Sn on Ga's site near the interface of amorphous HfO2 on amorphous InGaZnO4 (2.4 Å into the amorphous InGaZnO4 from interface 2) was studied in HISS (remark: one site in one model; shallow levels aren't counted), where its q for E_VBM ≤ E_F ≤ E_CBM in a-InGaZnO4 equals 1 e. the reactant complex of the gas-phase ligand exchange SiH(CH3)2(N(CH3)2) + Al(CH3)3 → Si(CH3)3(N(CH3)2) + AlH(CH3)2 (singlet) was studied in ωB97X-D3(BJ), where its Al–H separation for the bond created by the reaction equals 3.56 Å and its Mayer bond order for the aluminum–hydrogen bond established in the course of the reaction equals 0.00. Within r2SCAN+rVV10//rev-vdW-DF2, the reaction Al(N(CH3)2)Cl2* → Al(N(CH3)2)Cl* + Cl* on Al/Cu-terminated θ-CuAl2(101) (remark: this method puts whole depositions too far uphill) is found to have a ΔE_r (each adsorbed species calculated separately) of 0.10 eV. A Ga atom (bonded to 6 O; 2.92 Å from the defect) at interstitial H (charge -1; as H on metal; nearest metals Ga at 1.6 Å, Ga at 1.9 Å, Ga at 2.6 Å, Ga at 2.9 Å and Ga at 3.0 Å) in amorphous indium gallium oxide with an atomic In:Ga ratio of 1:5 was studied in DFT (r2SCAN) (remark: not checked against measurements; a learned potential made the glass; usually not the lowest form at this charge; without the cell's charged background, about 0.2 eV higher per unit of positive charge; with the core hole its sign may differ), where its Ga 1s BE shift (initial state only) vs. mean Ga BE of the defect-free film equals -0.70 eV and its initial-state Ga 1s core-level binding energy shift relative to the same atom in the defect-free structure equals -0.02 eV.